Computed values

| crystal | system | method | remark | activation barrier from the separately adsorbed reactants [eV] |
|---|---|---|---|---|
| reaction Co(iPr-amd)2* + H* → Co(iPr-amd)* + HiPr-amd* on Co/Si-terminated CoSi(100) | HiPr-amd: N,N'-diisopropylacetamidine, iPr-amd: N,N'-diisopropylacetamidinate | optB88-vdW//rev-vdW-DF2 | the same calculation in rev-vdW-DF2 missed its lab check; close to its periodic image, so may depend on the cell's size; the barrier may be far too high, as the path may not begin at the reactant's lowest pose | 1.16 |